[RPBE] Ag segregated to the Σ11 (113)[1-10] symmetric tilt GB in face-centred cubic Cu, 1.18 solute atoms per nm² (remark: the same calculation in r2SCAN missed its lab check): segregation energy from its most stable site in bulk Cu (negative if bound) (most stable site) = -0.21 eV
[r2SCAN] Al₀.₆₇Sc₀.₃₃N in the flat-layer P6_3/mmc-type hexagonal structure (planarity imposed), 16.7% of cation sites occupied by Lu, stress-free, one quasi-random Al24Sc16Lu8N48 cell (remark: not checked against measurements): lattice constant a = 3.526 Å, lattice constant c = 4.439 Å
[PBEsol on HSE06 geometries] monoclinic gallium oxide, C incorporated on the O sublattice next to an O-site vacancy (C(O)–V(O)), charge +1, spin 1/2, on the O site with 3 Ga at a mean 1.91 Å and the O site with 4 Ga at a mean 2.01 Å, about Cs symmetry, nucleus: O with 4 Ga at 1.87 to 2.18 Å, 2.83 Å from the atom with the most spin, mean of 2 alike (remark: this charge is never the stable one; the sign means little, as η is near 1): quadrupole coupling eQVzz/h of ¹⁷O = 2.89 MHz
[ωB97M-V/SMD//B3LYP-D4] Si–N bond cleavage by HF together with H₃O⁺ in the silicon nitride cluster model SiF₃-NHSiH₃ in aqueous solution, 3 further explicit waters, etchant at 1 mol/L, its parts already together, associative path (remark: this method missed its lab check; a structure keeps a stray imaginary mode): electronic energy of the product complex relative to the separated reactants = -150.8 kJ/mol
[PBEsol] otherwise H-covered Ge(001)-2×1, band of the Ge-H stretch of GeH bonded to two Ge (one mode per cell) at the reacting site after the step GeH3* → GeH* + H2(g) (at the two atoms of one dimer (Ge-GeH3 and Ge-H)), 2.6 nm² cell (remark: not checked against measurements; the product may have lower forms): infrared intensity (per cell, field normal to the surface) = 11 km/mol
[a mean-field microkinetic model on r2SCAN+rVV10//rev-vdW-DF2 (worse than guessing on published processes)] thermal ALD of Al3Sc on Al/Sc-terminated Al3Sc(111) from ScI3, then Al(CH3)3, doses: 10 Pa for 2 s then 100 Pa for 10 s, with 5 s purges (remark: this model missed its lab check; saturation is unsure, as dense layers rebuild the surface; no growth of Al3Sc, with solid C favoured; that may be false, as this functional puts deposition too far uphill): net Al growth per cycle (100 °C) = 0.00 atoms/nm², net Sc growth per cycle (100 °C) = 0.00 atoms/nm²
[r2SCAN+rVV10] polar Pca2₁ phase of ZrO₂ with 9.38 cat.% Sc and 9.38 cat.% V, stress-free, one quasi-random Zr26Sc3V3O64 cell, single domain, axis 1 the long one and 3 along the polarization as counted from fluorite (remark: not checked against measurements): elastic constant C11 = 296 GPa, elastic constant C22 = 347 GPa, elastic constant C33 = 352 GPa, elastic constant C23 = 122 GPa, elastic constant C13 = 83 GPa, elastic constant C12 = 110 GPa
[ωB97X-D3(BJ)] gaseous Ru(CO)4(N2), name: tetracarbonyl(dinitrogen)ruthenium: largest C-Ru-N angle = 180 degrees
[PBE0-D3(BJ)/SMD//B3LYP-D4] aqueous-phase scission of the silicon–oxygen bond in Si(OSiH₃)₂F-OSiH₃ (a molecular model for SiO₂) by the HF₂⁻ ion, 3 further explicit waters, etchant at 1 mol/L, an alternative to the lowest path found, associative path (remark: this method missed its lab check): Gibbs energy barrier at 25 °C (largest rise from the reactants or any minimum reached first) = 51.6 kJ/mol
[r2SCAN-D4//ωB97X-D3(BJ)] gas-phase dissociative electron attachment e⁻ + SiMe2(iPr) → SiMe(iPr)⁻ + CH3 (remark: not checked against measurements): thermochemical threshold energy at 0 K = 2.01 eV
[rev-vdW-DF2] *AlHCl → *AlH + *Cl on the Al/Ir-terminated IrAl(110) facet (remark: this method missed its lab check; a bond is so stretched that an adsorbate may be little more than its pieces): activation barrier from the adsorbed reactant = 1.09 eV
[ωB97M-V//ωB97X-D3(BJ)] gas-phase dissociative ionization e⁻ + Sn(nBu)Cl3 → SnCl3⁺ + nBu + 2 e⁻ (remark: not checked against measurements): thermochemical threshold energy at 0 K = 11.54 eV
[r2SCAN-D4/SMD//B3LYP-D4] the aqueous cleavage of the Si-N bond of Si(OH)3-N(SiH3)2 (a cluster model of silicon nitride) by H2F3⁻, 3 further explicit waters, etchant at 1 mol/L, associative path (remark: this method missed its lab check): Gibbs energy of the reactant complex relative to the separated reactants (25 °C) = -2.0 kJ/mol, Gibbs energy of the first transition state relative to the separated reactants (Si-F forms, 25 °C) = 47.6 kJ/mol, Gibbs energy of the first intermediate relative to the separated reactants (adduct, 25 °C) = 28.0 kJ/mol, Gibbs energy of the second transition state relative to the separated reactants (H transfer, 25 °C) = 43.0 kJ/mol, Gibbs energy of the second intermediate relative to the separated reactants (adduct, 25 °C) = 11.0 kJ/mol, Gibbs energy of the third transition state relative to the separated reactants (Si-N breaks, 25 °C) = 11.9 kJ/mol
[r2SCAN on r2SCAN+rVV10 geometries] vacuum-separated Hf₀.₅Zr₀.₅O₂ (001) slab containing 6 cation planes and constructed from the non-centrosymmetric orthorhombic structure (space group Pca2_1), polar axis c, Hf and Zr in alternate planes, with 2 × (O added as a peroxide) on each face per 26 Å² cell, faces named by its polarization as cut (remark: not checked against measurements; the film left that phase as it relaxed, and what it became depends on the search; rough, as the bare film leaves this phase): energy change from the bare film (per O added as a peroxide, taking up O2, negative if favorable) = 0.348 eV
[r2SCAN+rVV10] O-covered W(110) at a coverage of 3.5 O atoms/nm², starting from the clean surface, reaction H2O(g) → O(surface) + H2(g), 0.85 nm² cell (remark: this method missed its lab check): mean reaction energy (from zero up to this coverage) = -2.07 eV
[PBE0-D3(BJ)] gas-phase reaction CrCl4 → CrCl3 + Cl: Cr-Cl distance to the leaving ligand in the reactant = 2.097 Å, total Wiberg-Mayer bond order to the leaving ligand = 0.98, relaxed force constant of the bond that breaks = 280 N/m, Bader charge on the leaving ligand in the reactant = -0.43 e, electronic dissociation energy to unrelaxed fragments = 260 kJ/mol
[PBEsol ΔSCF on r2SCAN+rVV10 geometries] Ru(0001) (clean surface), C atom (in CH3; bonded to 3 H, and to 3 Ru of the surface; one of 2 alike) of reacted InMe3 (split into CH3In (on Ru) and 2 × CH3 (on Ru)), coverage 0.99 per nm² (remark: not checked against measurements; other products may be lower): core-level C 1s binding-energy shift (relative to C bonded to 3 H and In in gaseous InMe3, after adding the adsorbate-free surface's work function) = -0.01 eV
[optB88-vdW//rev-vdW-DF2] the reaction HCl* → Cl* + H* on Si-terminated C54-TiSi2(111) precovered with 7.3 Cl per nm², 1.36 nm² cell (remark: the same calculation in rev-vdW-DF2 missed its lab check on clean surfaces' barriers; the layer has a lower arrangement that the search missed; the surface itself rearranges; counts from the reactant's rearranged layer; the top may be too high, as its layer is in a higher form than the reactant's; may include a further rebuilding of the surface): energy of the transition state relative to the gas-phase reactant = 0.01 eV, energy of the transition state less that on the clean surface, both relative to the gas = 0.16 eV
[r2SCAN+rVV10] F-terminated amorphous Al₂O₃ (7.2 F nm⁻²), surface Al atom (bonded to 4 O and 2 F; 2.7 Å below the surface's top heavy atom) (remark: one small patch, and a learned potential made the glass; the surface is metastable, as it has a lower form): shortest bond length Al-O = 1.80 Å, longest bond length Al-O = 1.95 Å, shortest bond length Al-F = 1.84 Å, longest bond length Al-F = 1.88 Å
[LAK + Landauer transport] C at the Σ7 (321)[-111] symmetric tilt grain boundary in bcc Mo, interstitial, 1.08 solute atoms per nm² (remark: the same calculation in r2SCAN missed its lab check on pure metals' clean boundaries; may not be converged): specific resistance added to the clean boundary's = 0.003 fΩ m², specific resistance = 0.805 fΩ m², mean electron reflection probability = 48.0 %, Landauer conductance per area = 0.5963 ×10¹⁵ S/m²
[r2SCAN-D4/SMD//B3LYP-D4] OH⁻ attack on cluster-modeled low-k organosilicate (Si(CH₃)(OH)₂-OSi(OH)₃) in water with Si-O bond rupture, 3 further explicit waters, etchant at 1 mol/L, associative path (remark: this method missed its lab check): Gibbs energy barrier at 25 °C (largest rise from the reactants or any minimum reached first) = 62.9 kJ/mol, log10 of the Eyring rate per bond in s⁻¹ (25 °C, 1 mol/L of etchant) = 1.8
[ωB97M-V//ωB97X-D3(BJ)] gaseous Se(NH2)2, name: diamidoselenium (remark: the ion is at best metastable): Se 4p share of the extra electron's orbital in the relaxed anion = 47 %, N 2p share of the extra electron's orbital in the relaxed anion = 43 %, Se 4s share of the extra electron's orbital in the relaxed anion = 4 %, root-mean-square radius of the extra electron's orbital in the relaxed anion = 2.1 Å
[r2SCAN] diffusion of H along the Σ11 (113)[1-10] symmetric tilt GB in fcc Al (remark: this method missed its lab check): migration barrier of the interstitial H (along [1-10]) = 0.20 eV, migration barrier of the interstitial H (along [33-2]) = 0.34 eV
[transition-state theory on r2SCAN+rVV10] (0001) surface of β-Si₃N₄ with 6.0 OH and 6.0 NH groups per square nanometre, reaction O-H* + Ru(cymene)(chd) → O-Ru(chd)(cymene·H)* (Ru(cymene)(chd) = (1,3-cyclohexadiene)(p-cymene)ruthenium), 1.50 nm² cell, gas at 10 Pa (remark: this method missed its lab check on sticking probabilities; a lower path may exist; the product can fall back, so it assumes a further step that takes 1 s; the saddle may be that of another motion; the slab has a lower form; with estimated vibrations): log10 of the net rate per site in s⁻¹, ignoring competing reactions (150 °C) = -16.7, log10 of the net rate per site in s⁻¹, ignoring competing reactions (250 °C) = -16.6, log10 of the net rate per site in s⁻¹, ignoring competing reactions (350 °C) = -16.6, log10 of the net rate per site in s⁻¹, ignoring competing reactions (450 °C) = -16.5
[r2SCAN] alpha-quartz SiO2 [P3221], Cd on Si's site, net spin 4 μB at charge +2 and 3 μB at charge +1, in a metastable form at charge +1 (remark: the same atoms are lower as another defect; the spin is unsure; one charge would lose its carrier to a band): mass-weighted displacement ΔQ between the charge states (+2/+1) = 2.53 amu^½ Å, largest displacement of an atom between the charge states (+2/+1) = 0.17 Å
[PBE0-D3(BJ)/SMD//B3LYP-D4 with no outer waters] aqueous conversion of [Cu(NH2OH)(H2O)5]²⁺ (octahedral, doublet, ligand bound by 1 amine N, protonated at O on N) to [Cu(NH2OH)(H2O)4]²⁺ (square pyramidal, doublet, ligand bound by 1 amine N, protonated at O on N), balanced by liquid water; ligand, in any protonation state: hydroxylamine (remark: not checked against measurements): standard Gibbs energy change at 25 °C = 6.6 kJ/mol
[PBEsol on HSE06 geometries] diamond cubic silicon [Fd-3m], C substitutional next to the N interstitial (C(Si)–Nᵢ), charge 0, spin 1/2, about C1 symmetry, nucleus: Si with 4 Si at 2.32 to 2.41 Å, 2.37 Å from the atom with the most spin: net spin on the atom (in its Voronoi cell) = 0.041 electrons
[r2SCAN] O_i in a-In-Ga-Zn-O (In:Ga:Zn = 5:1:6), at a site where it rests at charge 0 as a peroxide ion, with O bonded to Zn at 2.00 Å, In at 2.18 Å, and O bonded to Zn at 2.05 Å, In at 2.20 Å, In at 2.34 Å, Fermi level at the conduction band minimum, against ½O2 (remark: a learned potential made the glass; not checked against measurements, and a related check on crystals missed; a single hole may be bound too weakly; one site in one model; includes a lasting rearrangement of the glass): formation energy (charge -1) = 0.28 eV
[r2SCAN] amorphous multicomponent oxide with In, Ga and Zn cations in a mole ratio of 3:1:2, H atom (neighbours Zn at 1.69 Å (which has 3 O), Zn at 1.96 Å (4 O); nearest O at 2.34 and 2.52 Å) with the most spin in its sphere at an O vacancy holding two H (charge +1; as two H on metals; the missing O was bonded to 2 In, 1 Ga and 1 Zn; nearest metals In at 2.1 Å, In at 2.1 Å, Ga at 2.3 Å, Zn at 2.8 Å and Ga at 3.3 Å) (remark: a learned potential made the glass; this form is never the stable one in HSE06): isotropic ¹H hyperfine coupling = 824 MHz, principal ¹H hyperfine value (smallest in size) = 823 MHz, principal ¹H hyperfine value (middle in size) = 824 MHz, principal ¹H hyperfine value (largest in size) = 826 MHz
[transition-state theory on optB88-vdW//r2SCAN+rVV10] Cu₂O(100) model of the Cu native oxide, with 5.6 bridging OH sites per nm², reaction O-H* + HfCl4 → O-HfCl3* + HCl at a full inhibitor layer of ethanol (bound by EtOH + OH* → C2H5O* + H2O; 5.6 per nm²), less one molecule per cell,, 1.43 nm² cell, gas at 10 Pa (remark: not checked against measurements; with estimated vibrations): log10 of the rate constant of the reaction from the adsorbed state in s⁻¹ (250 °C) = 5.3
[r2SCAN+rVV10] borophosphosilicate glass with three B and two P to 14 Si (modelled as Si28B6P4O75), one N2 molecule, at one cell's lowest site, centred 3.06 Å from the nearest atom of the undisturbed glass, closest contact N to O 3.03 Å, at rest (remark: the glass is a bond-switching model): Bader charge of the molecule = -0.01 e, bond length in the molecule = 1.112 Å, largest displacement of an atom of the glass = 0.09 Å, strain energy of the glass = 0.01 eV
[PBEsol ΔSCF on HSE06 geometries] a-Al₂O₃ on (-201)-oriented β-Ga₂O₃, O atom (bonded to 3 Al at 1.76 to 1.93 Å; 5.0 Å into the amorphous Al2O3 from the interface) in a stack (remark: atoms' shifts narrowly missed their lab check; one small model of the interface; the glass has partly ordered; includes this model's interface dipole): core-level O 1s binding-energy shift (relative to the mean line inside the β-Ga2O3) = 0.10 eV, initial-state part of the O 1s shift (relative to the mean line inside the β-Ga2O3) = -0.86 eV, final-state (screening) part of the O 1s shift (relative to the mean line inside the β-Ga2O3) = 0.96 eV